Computed values

α-In₂Se₃-type monolayer of Ga₂SeTe₂ (Te-Ga-Se-Ga-Te from the bottom), polar initial geometry, 4-coordinated metal lower and 6-coordinated metal upper, then relaxed by HSE06 on r2SCAN+rVV10 geometries (remark: not checked against measurements; the polar form has no barrier to reversal; another form is lower than the polar one) -> out-of-plane 2D polarization (positive upward) -8.6 pC/m, electrostatic potential step (vacuum above minus below) -0.971 V
one-layer CuInP₂Se₆ sheet adopting the CuInP₂S₆ structure, +4% isotropic in-plane strain, structural relaxation from a polar state, polarization directed upward by HSE06 on r2SCAN+rVV10 geometries (remark: not checked against measurements) -> out-of-plane 2D polarization (positive upward) 3.35 pC/m, electrostatic potential step (vacuum above minus below) 0.378 V